At the DFT-r2SCAN level, Nb4PdSe8 (No. 194) shows a reflectance (450 nm) of 42 %, a reflectance (550 nm) of 37 %, a reflectance (633 nm) of 33 % and a reflectance (650 nm) of 33 %.
At the r2SCAN+rVV10 level, C12H15BrN2O2 (P21/m) shows an energy of formation of -0.07 eV/atom.